DFT results

crystal; symmetry; system; theory; remark; b(⁹¹Zr) (axial hf coupling, A∥ = a + 2b) [MHz]
monoclinic zirconia; P2₁/c, monoclinic; Ga–N defect pair (Ga_Zr–N_O), charge -1, spin 1/2, on the O site with 3 Zr at a mean 2.09 Å, about C1 symmetry, nucleus: Zr with 6 O at 2.05 to 2.30 Å and 1 N at 2.21 Å, 2.21 Å from the atom with the most spin; DD-PBE0 on HSE06 geometries; "this charge is never the stable one; the isotropic part lacks core polarization"; 0.56